Calculated properties

intermetallic FeNi [P4/mmm], keeping the FePt lattice
functional: PBEsol
average nearest-neighbor distance: 2.657 Å
mean Ni-site bond distance (CN = 12): 2.666 Å

PbGe3O8 [Immm], keeping the PbSi3O8 lattice
functional: PBEsol
average nearest-neighbor distance: 1.846 Å
average Ge-site bond length (first coordination sphere): 1.840 Å

Sn2Ge2S4TeSe3, sheet, +1.6% biaxial strain in its plane
functional: PBEsol
average nearest-neighbor distance: 2.539 Å
distance between the outermost atomic planes: 3.268 Å
maximum distance from Ge to its first-shell neighbors: 2.741 Å

barium yttrium copper oxide (Ba2YCu3O8) [P4/mmm], +1.5% biaxial strain in (100), no Poisson relaxation
functional: r2SCAN
average nearest-neighbor distance: 2.121 Å
shortest Cu nearest-neighbour distance: 1.943 Å
maximum distance from Cu to its first-shell neighbors: 2.026 Å

CuCo2MnGe2 [P-3m1], +4.5% shear strain between [1-100] and [0001]
functional: PBEsol
average nearest-neighbor distance: 2.401 Å
shortest Co nearest-neighbour distance: 2.322 Å
maximum distance from Co to its first-shell neighbors: 2.710 Å

CoTi2Al [R3m], on the lattice of CoCu2Al
functional: PBE
average nearest-neighbor distance: 2.462 Å
mean Ti-site bond distance (CN = 12): 2.635 Å

titanium niobium tantalum silicide (TiNbTa2Si8) [C222], -3.6% biaxial strain in (010), no Poisson relaxation
functional: PBE
average nearest-neighbor distance: 2.464 Å
shortest Ti nearest-neighbour distance: 2.487 Å
maximum distance from Ti to its first-shell neighbors: 3.183 Å

zirconium hafnium nitride (Zr2HfN3) [Immm], keeping the Zr2TiN3 lattice
functional: PBE
average nearest-neighbor distance: 2.233 Å
mean Hf-site bond distance (CN = 6): 2.226 Å

ZrHfSe2Te2, sheet
functional: PBEsol
average nearest-neighbor distance: 2.720 Å
distance between the outermost atomic planes: 3.364 Å
unit-cell parameter a: 3.807 Å
b lattice parameter: 6.588 Å
mean Hf-site bond distance (CN = 6): 2.758 Å

intermetallic Ti3Al5 [Pmmm], +3% biaxial strain in (001), no Poisson relaxation
functional: r2SCAN
average nearest-neighbor distance: 2.792 Å
shortest Ti nearest-neighbour distance: 2.765 Å
maximum distance from Ti to its first-shell neighbors: 2.975 Å

Ti3PtSi4 [Pm], -4.5% uniaxial strain along [001], other dimensions held
functional: r2SCAN
average nearest-neighbor distance: 2.451 Å
shortest Ti nearest-neighbour distance: 2.475 Å
maximum distance from Ti to its first-shell neighbors: 2.703 Å

titanium tantalum niobium nitride (TiTa2Nb3N6) [P3m1], +1.6% biaxial strain in (0001), no Poisson relaxation
functional: r2SCAN
average nearest-neighbor distance: 2.231 Å
shortest Ta nearest-neighbour distance: 2.215 Å
maximum distance from Ta to its first-shell neighbors: 2.250 Å

GeYSbTe4, sheet
functional: PBE
average nearest-neighbor distance: 2.996 Å
distance between the outermost atomic planes: 10.77 Å
unit-cell parameter a: 4.318 Å
mean Y-site bond distance (CN = 6): 3.099 Å

delta′-NbN [P63/mmc], uniaxially strained by +3% along [0001], zero transverse strain
functional: PBEsol
average nearest-neighbor distance: 2.219 Å
shortest Nb nearest-neighbour distance: 2.219 Å
maximum distance from Nb to its first-shell neighbors: 2.219 Å

indium phosphide (InP) [Pa-3], keeping the InAs lattice
functional: PBEsol
average nearest-neighbor distance: 2.556 Å
mean P-site bond distance (CN = 4): 2.651 Å

ZrNBr [Pmmn], +1.6% biaxial strain in (001), no Poisson relaxation
functional: r²SCAN+D3(BJ)
average nearest-neighbor distance: 2.363 Å
shortest Zr nearest-neighbour distance: 2.158 Å
maximum distance from Zr to its first-shell neighbors: 2.165 Å

BaCaTi2O6 [P4/mmm], on the lattice of BaCaHf2O6
functional: r2SCAN
average nearest-neighbor distance: 2.202 Å
mean Ti-site bond distance (CN = 6): 2.058 Å

molybdenum sulfide (MoS2), sheet, uniaxial strain of -0.5% parallel to the shortest primitive vector
functional: PBE
average nearest-neighbor distance: 2.409 Å
distance between the outermost atomic planes: 3.129 Å
shortest S nearest-neighbour distance: 2.409 Å
maximum distance from S to its first-shell neighbors: 2.414 Å
transverse in-plane strain ε_trans: 0.123 %

HfSiO4 [F-43m], +2% biaxial strain in (111), no Poisson relaxation
functional: PBE
average nearest-neighbor distance: 1.704 Å
shortest O nearest-neighbour distance: 1.653 Å
maximum distance from O to its first-shell neighbors: 1.655 Å

Fe [I4/mmm], +2% biaxial strain in (001), no Poisson relaxation
functional: PBE
average nearest-neighbor distance: 2.467 Å
shortest Fe nearest-neighbour distance: 2.467 Å
maximum distance from Fe to its first-shell neighbors: 2.536 Å

H3GaO3 [P21/c], on the lattice of H3AlO3
functional: PBE+D3(BJ)
average nearest-neighbor distance: 1.129 Å
mean Ga-site bond distance (CN = 6): 1.979 Å

ordered Hf0.875Zr0.125N [P-6m2], +2% biaxial strain in (10-10), no Poisson relaxation
functional: PBEsol
average nearest-neighbor distance: 2.260 Å
shortest N nearest-neighbour distance: 2.251 Å
maximum distance from N to its first-shell neighbors: 2.314 Å

Ba2Sr2MoRuO8 [Amm2], +2% biaxial strain in the (001) plane, other dimensions held
functional: PBE
average nearest-neighbor distance: 2.190 Å
shortest Mo nearest-neighbour distance: 1.960 Å
maximum distance from Mo to its first-shell neighbors: 2.053 Å

Cd2AsI, sheet
functional: PBE
average nearest-neighbor distance: 2.709 Å
distance between the outermost atomic planes: 4.138 Å
unit-cell parameter a: 4.554 Å
mean I-site bond distance (CN = 3): 3.045 Å